Crystal & Symmetry & System & Method & Remark & Result \\
\hline
wurtzite-structure GaN with 16.7% of its cation sites occupied by In & - & (0001) growth plane, +1% biaxial strain, disorder represented by a single quasi-random Ga40In8N48 supercell & r²SCAN & not checked against measurements & static permittivity perpendicular to c (at fixed strain) 10.51; static permittivity along c (at fixed strain) 11.45 \\
self-supporting (101)-cut sheet of orthorhombic HfO2 (polar space group Pmn2_1, No. 31) made up of 5 layers of cations & - & hkl for a 3.4 × 5.1 × 3.8 Å cell, adsorbate-free, P+ and P− faces assigned as cut & LDA on r²SCAN+rVV10 geometries & not checked against measurements; the film left that phase as it relaxed, and what it became depends on the search & excess energy per surface area (mean of both faces, relative to the crystal) 1.764 J/m²; energy relative to the bulk monoclinic (P21/c) phase 676.5 meV per cation; vacuum level at the polarization's positive face minus that at its negative face -0.04 eV \\
a-SiO2 (4.1 Si-CH3/nm²) & - & reaction Hf(MeCp)2Me(OMe) → Hf(MeCp)2(OMe)* + Me* (opening one of the surface's Si-O bonds; Hf(MeCp)2Me(OMe) = methoxo(methyl)bis(methylcyclopentadienyl)hafnium), in-plane cell area 1.45 nm² & r²SCAN+rVV10 & one patch of a glass that a learned potential made; the slab may have a lower form & Hf-O distance at the transition state (a bond that the reaction forms) 2.40 Å; C-Si distance at the transition state (a bond that the reaction forms) 2.24 Å; Hf-C distance at the transition state (a bond that the reaction breaks) 2.53 Å; O-Si distance at the transition state (a bond that the reaction breaks) 1.69 Å; lower bound on the transition state's imaginary frequency 138 cm-1; zero-point correction to the transition-state energy (relative to the separated reactants) 0.07 eV \\
Ta & Im-3m & Hf on Ta's site at the coherent twin boundary on (112), after shear displacement parallel to the boundary plane, starting from the ideal structure & PBEsol on r²SCAN geometries & not checked against measurements & segregation energy (on the site nearest the fault plane, negative if bound) -0.132 eV \\
MoO2Br2* + SiI3* → MoO2Br* + SiBrI3* on tetragonal MoSi2(112) (Si termination) & - & - & harmonic transition-state theory on r²SCAN+rVV10//rev-vdW-DF2 & the same calculation in rev-vdW-DF2 missed its lab check on barriers; the surface itself rearranges; further bonds break past the saddle & log10 of the backward rate constant in s⁻¹ (300 °C, per site at unit coverages) 11.0 \\
magnesium- and zirconium-codoped wurtzite AlN, with 25% and 25% of cation sites occupied, respectively & - & zero pressure, one Al24Mg12Zr12N48 SQS & HSE & - & static permittivity perpendicular to c (at fixed strain) 9.93; static permittivity along c (at fixed strain) 16.05 \\
gas-phase ligand metathesis Ir(acac)(CO)2 + BH3 → IrH(CO)2 + BH2OC(CH3)(CHC(CH3)(O)) & - & acac: acetylacetonate & ωB97M-V//ωB97X-D3(BJ) & not checked against measurements & reaction enthalpy at 298 K 8.6 kJ/mol; Gibbs energy of reaction at 100 °C and 1 bar -7.5 kJ/mol; Gibbs energy of reaction at 200 °C and 1 bar -12.3 kJ/mol; Gibbs energy of reaction at 300 °C and 1 bar -17.1 kJ/mol; Gibbs energy of reaction at 400 °C and 1 bar -21.9 kJ/mol \\
P21/c Hf0.5Zr0.5O2 with 6.25% of the cations replaced by Ge & - & epitaxially strained to the (111) plane of the polar phase at -2% biaxial strain, in its own lowest-energy orientation, single Hf15Zr15Ge2O64 SQS & r²SCAN+rVV10 & the monoclinic phase is strongly distorted & mean Bader charge of Ge 2.53 e; mean Bader charge of Hf 2.72 e; mean Bader charge of Zr 2.69 e; mean Bader charge of O -1.35 e \\
reaction NbI5(g) + 13/4 Si3H8(g) → NbSi2(s) + 5/2 SiH2I2(g) + 21/4 SiH4(g) & - & - & ωB97M(2) with measured sublimation enthalpies and rev-vdW-DF2's formation energy of the solid & the same calculation in ωB97M-V missed its lab check & reaction enthalpy at 298 K -3.77 eV \\
Si & - & Al_{Si}, charge state -1, free-carrier scattering neglected, defect concentration 1 × 10²⁰ cm⁻³ & r²SCAN + T-matrix and Boltzmann transport & this method missed its lab check on dopants that give free carriers & lattice thermal conductivity at 300 K (with only the defect's mass change) 165 W/(m K); lattice thermal conductivity at 300 K (with only the defect's force-constant change) 135 W/(m K) \\
the reaction cyclo[C(CC)CHCHCHCHCH]* + O* → cyclo[C(CC)CCHCHCHCH]* + OH* on Ru(10-15) & - & - & r²SCAN+rVV10//rev-vdW-DF2 & not checked against measurements & reaction energy (each species adsorbed separately) 0.42 eV \\
two-layer HfSe2 in antiparallel alignment with one layer translated half the way from AbC AcB to AbC BaC stacking & - & under -2% biaxial strain, stacking listed bottom to top, anions in uppercase & DFT-LDA & not checked against measurements; rough, as the gap is nearly or fully closed & energy relative to AbC AcB stacking 11.70 meV per unit cell; interlayer spacing between the facing atomic planes 3.043 Å \\
Ta3N5 & Cmcm & Li_{i}, Δμ_i = 0 for all elements, relative to the elemental phases & rev-vdW-DF2 with HSE06 band edges & a lower state may be missing; not checked against measurements & formation energy with Fermi level in mid gap -2.03 eV; most stable charge with Fermi level in mid gap 1 e \\
InP(110) (clean surface) & - & O atom (bonded to H and C, and to In of the surface) of intact adsorbed MeOH, surface coverage 0.68 nm⁻² & r²SCAN+rVV10 & - & bond length O-H 0.98 Å; bond length O-C 1.44 Å; bond length O-In (to the surface) 2.31 Å; height above the adsorbate-free surface's top heavy atom 1.2 Å \\
Cl_i in a-In-Ga-Zn-O (In:Ga:Zn = 2:2:1) & - & site with chloride when q = -1, Cl–In bond lengths 2.59 and 2.74 Å, n-type limit with E_F at the CBM, vs. 1/2 Cl2 & HSE06 (relaxed in HSE06) & a learned potential made the glass; not checked against measurements; one site in one model & formation energy (charge -1) -1.48 eV \\
clean Si(001)-(2×1) capped with a single atomic layer of Ge & - & reaction Al (second layer) + Ge (top layer) → Al (top layer) + Ge (second layer) (direct exchange between the top two layers; the two bonded atoms swap places directly, with no adatom or vacancy to help), in-plane supercell area 2.36 nm² & transition-state theory on r²SCAN+rVV10 & not checked against measurements & log10 of the rate constant of crossing the barrier in s⁻¹ (from an intermediate, 400 °C) 4.8; log10 of the rate constant of crossing the barrier in s⁻¹ (from an intermediate, 600 °C) 6.9; log10 of the rate constant of crossing the barrier in s⁻¹ (from an intermediate, 800 °C) 8.2; log10 of the rate constant of crossing the barrier in s⁻¹ (from an intermediate, 1000 °C) 9.0 \\
AlN & - & K_{Al}, defect charge -2, conc. 1E20 cm-3, w/o free-carrier scattering, directional avg. & HSE06 (partly with r²SCAN force constants) + T-matrix and Boltzmann transport & the same calculation in r2SCAN missed its lab check on dopants that give free carriers; the defect's scattering is probably a little low & lattice thermal conductivity at 300 K (with only the defect's force-constant change) 130 W/(m K) \\
low-density non-crystalline InGaZnO4 (mass density 5.24 g/cm³) & - & O atom (bonded to 1 In and 2 Ga; 2.61 Å from the defect) at an O vacancy holding one H (charge -1; as H on metal; the missing O was bonded to 1 In, 2 Ga and 1 Zn; nearest metals Zn at 1.6 Å, In at 2.0 Å, Ga at 2.3 Å, In at 3.2 Å and Ga at 3.4 Å) & HSE06 on r²SCAN geometries & such values missed their lab check; a learned potential made the glass; it may ionize in a larger cell; metals trap two of the electrons, and in HSE06 such forms are almost never as stable as charge +1; the sign means little, as η is near 1 & quadrupole coupling C_Q of ¹⁷O 4.97 MHz \\
hexagonal La2O3 & P-3m1 & interstitial Pd, with the pure elements as reservoirs & rev-vdW-DF2 with HSE06 band edges & a lower state may be missing; not checked against measurements & formation energy with Fermi level in mid gap 3.47 eV; most stable charge with Fermi level in mid gap 0.00 e \\
amorphous indium gallium zinc oxide with an atomic ratio of In:Ga:Zn = 1:1:2 & - & O atom (bonded to 1 Ga and 3 Zn; to 1 Ga and 2 Zn without the defect; 2.58 Å from the defect) at an O vacancy holding two H (charge 0; as two H on metals; the missing O was bonded to 1 In, 1 Ga and 2 Zn; nearest metals In at 1.9 Å, Zn at 2.4 Å, Zn at 2.4 Å, Ga at 2.7 Å and Zn at 3.4 Å) & LAK on r²SCAN geometries & such values missed their lab check; a learned potential made the glass; includes a lasting rearrangement of the glass & quadrupole coupling C_Q of ¹⁷O 2.03 MHz \\
3C-SiC & F-43m & interstitial Li & r²SCAN & - & Bader charge of the Li atom (defect charge +1) 0.81 e \\
single Ti atom on unsupported monolayer hexagonal BN with a six-atom ring hole passivated by 6 H, one per rim atom & - & - & RPBE on r²SCAN+rVV10 geometries & the same calculation in r2SCAN+rVV10 missed its lab check & binding energy (at its deepest site, against the free atom, positive if bound) 0.48 eV; energy relative to an adatom on the pristine sheet (at its deepest site) -0.11 eV \\
dissociation of RuO2F2⁻ into RuOF2 and O⁻ in the gas phase & - & - & ωB97M-V//ωB97X-D3(BJ) & not checked against measurements; unsure, as CCSD(T) disagrees & dissociation energy at 0 K 5.31 eV \\
Cl at the Σ13 (431)[-111] symmetric tilt grain boundary in bcc Mo & - & areal solute density 1/1.01 nm⁻² & GGA-PBEsol & only its sign in r2SCAN was checked against measurements & Rice-Wang change in the work of separation per solute atom (negative if embrittling) (solute left where the cleavage finds it) -4.12 eV \\